Task: estimate the DFT (r2SCAN) result for tetragonal Sn2PdNb2 (I4/mmm, #139).
Answer: formation energy per atom -0.19 eV atom⁻¹

Task: estimate the DFT (r2SCAN) result for tetragonal SnCuTi2 (I4/mmm, #139) (nonmagnetic calculation).
Answer: formation energy per atom -0.26 eV atom⁻¹

Task: estimate the r²SCAN+U result for Li2Zn6FeGaO8(CO3)2 (Pc).
Answer: formation energy per atom -1.80 eV atom⁻¹

Task: estimate the DFT (r2SCAN) result for orthorhombic TiCa2Se4 (Pnma, #62).
Answer: formation energy per atom -1.81 eV atom⁻¹

Task: estimate the DFT (r2SCAN) result for monoclinic HfCa4As4 (C2/m, #12).
Answer: formation energy per atom -1.28 eV atom⁻¹

Task: estimate the DFT (r2SCAN) result for CoNiIr3In2 (P3).
Answer: formation energy per atom -0.01 eV atom⁻¹

Task: estimate the r²SCAN+U result for triclinic TiMnCu2O6 (P1, #1).
Answer: formation energy per atom -1.79 eV atom⁻¹

Q: What does DFT (r2SCAN) give for orthorhombic VSrNaO4 (Cmcm, #63)?
A: The formation energy per atom is -2.81 eV atom⁻¹.

Q: What does DFT (r2SCAN) give for monoclinic GaYO2 (P21/m, #11)?
A: The formation energy per atom is -2.81 eV atom⁻¹.

Task: estimate the DFT (r2SCAN) result for tetragonal NiW3 (P4/mmm, #123).
Answer: formation energy per atom 0.02 eV atom⁻¹

Q: What does DFT (r2SCAN) give for NbPt3Si (Cmcm)?
A: The formation energy per atom is -0.60 eV atom⁻¹.

Q: What does DFT (r2SCAN) give for orthorhombic silver aluminum telluride (AgAlTe2) (Pmc21, #26)?
A: The formation energy per atom is -0.42 eV atom⁻¹.

Task: estimate the r²SCAN+rVV10 result for hexagonal CaAs (P-62m, #189).
Answer: formation energy per atom -1.29 eV atom⁻¹

Task: estimate the HSEsol result for cubic TiLi3RbS4 (P-43m, #215).
Answer: formation energy per atom -1.48 eV atom⁻¹

Q: What does DFT (r2SCAN) give for Li5CuO3 (P3m1)?
A: The formation energy per atom is -1.62 eV atom⁻¹.

Task: estimate the DFT (r2SCAN) result for orthorhombic IrNi6 (Cmcm, #63).
Answer: formation energy per atom 0.03 eV atom⁻¹

Q: What does r²SCAN+rVV10 give for rhombohedral SnLa2S (R-3m, #166)?
A: The formation energy per atom is -1.61 eV atom⁻¹.

Q: What does DFT (r2SCAN) give for YAuRu2O6 (P1)?
A: The formation energy per atom is -1.65 eV atom⁻¹.

Q: What does r²SCAN+rVV10 give for VAg2As2 (R-3m)?
A: The formation energy per atom is -0.07 eV atom⁻¹.

Task: estimate the r²SCAN+U+rVV10 result for triclinic VYI5 (P-1, #2).
Answer: formation energy per atom -1.24 eV atom⁻¹

Task: estimate the DFT (r2SCAN) result for monoclinic Ag2CuSO4F2 (Cm, #8).
Answer: formation energy per atom -1.20 eV atom⁻¹

Q: What does DFT (r2SCAN) give for LiAg2Cl3 (P-3m1)?
A: The formation energy per atom is -1.10 eV atom⁻¹.

Q: What does DFT (r2SCAN) give for monoclinic TiAl3O6 (P2/c, #13)?
A: The formation energy per atom is -3.23 eV atom⁻¹.

Task: estimate the r²SCAN+U result for orthorhombic titanium(III) oxide (Ti2O3) (Immm, #71).
Answer: formation energy per atom -3.15 eV atom⁻¹
Measurements on Ti2O3 (trigonal, R-3c) find a formation enthalpy of -3.153 eV/atom (298 K).

Task: estimate the r²SCAN+U result for α-PbO2-type zinc fluoride.
Answer: formation energy per atom -2.60 eV atom⁻¹
As measured, ZnF2 (P42/mnm) has a formation enthalpy of -764.4 kJ/mol, or -2.641 eV/atom (298 K, fluorine bomb calorimetry).

Task: estimate the DFT (r2SCAN) result for tetragonal AlMn2 (I4/mmm, #139).
Answer: formation energy per atom -0.19 eV atom⁻¹

Task: estimate the DFT (r2SCAN) result for monoclinic ZrScSrN3 (P21/m, #11).
Answer: formation energy per atom -1.74 eV atom⁻¹

Q: What does DFT (r2SCAN) give for monoclinic OsSb2O6 (C2/c, #15)?
A: The formation energy per atom is -1.32 eV atom⁻¹.

Task: estimate the DFT (r2SCAN) result for monoclinic Ga5Ge2Bi (Cm, #8).
Answer: formation energy per atom 0.04 eV atom⁻¹

Task: estimate the DFT (r2SCAN) result for orthorhombic Sc6Si (Pbcm, #57).
Answer: formation energy per atom -0.21 eV atom⁻¹

Q: What does DFT (r2SCAN) give for orthorhombic SrBa2Ge2 (Pnma, #62)?
A: The formation energy per atom is -0.64 eV atom⁻¹.

Q: What does r²SCAN+rVV10 give for 1T'-TaTe2 (C2/m)?
A: The formation energy per atom is -0.43 eV atom⁻¹.